Simulation summary

According to r2SCAN, hexagonal Ti2B2C (No. 194) has an atomic volume of 9 Å3/atom.